Zn$_3$InGaO$_6$ (zinc indium gallium oxide) [R3m] / GW (G0W0 from r2SCAN) / calculated minimum direct energy gap 3.47 eV / calculated band gap with SOC 3.45 eV / calculated direct band gap with SOC 3.45 eV; vs experiment: Zn3InGaO6 (amorphous): optical gap = 2.95 eV (298 K, nominal target composition, film Zn content differs, Tauc plot)
BaPdS$_2$ (barium palladium sulfide) [Cmcm] / GW (G0W0 from r2SCAN) / calculated minimum direct energy gap 1.19 eV / calculated band gap with SOC 1.19 eV / calculated direct band gap with SOC 1.19 eV
Rb$_2$LiHg$_3$F$_{12}$ (rubidium lithium mercury fluoride) [R-3] / HSE06 / calculated minimum direct energy gap 3.23 eV / calculated band gap with SOC 2.17 eV
Cu$_2$InGaSe$_4$ (copper indium gallium selenide) [I-4] / GW (G0W0 from r2SCAN) / calculated minimum direct energy gap 0.92 eV / calculated band gap with SOC 0.89 eV / calculated direct band gap with SOC 0.89 eV
sodium hexatitanate (Na$_2$Ti$_6$O$_{13}$) [C2/m], with r2SCAN cell and atomic positions / G0W0 from PBE / calculated minimum direct energy gap 4.71 eV; vs experiment: band gap = 3.5 eV (powder)
tetragonal Ru$_2$Ge$_3$ / GW (G0W0 from r2SCAN) / calculated minimum direct energy gap 0.61 eV / calculated band gap with SOC 0.62 eV / calculated direct band gap with SOC 0.62 eV; vs experiment: band gap = 0.34 eV (high-temperature, thermal gap), band gap = 0.34 eV (tetragonal high-temperature phase, high-temperature phase, gap derived from resistivity, resistivity vs temperature)
Ca$_3$Pu$_2$TiN$_6$ (calcium plutonium titanium nitride) [Cm] / r2SCAN / calculated minimum direct energy gap 0.50 eV
sulvanite-type Cu3TaSe4 [P-43m] / GW (G0W0 from r2SCAN) / calculated minimum direct energy gap 3.11 eV / calculated band gap with SOC 2.62 eV / calculated direct band gap with SOC 3.08 eV; vs experiment: band gap = 2.35 eV (sulvanite)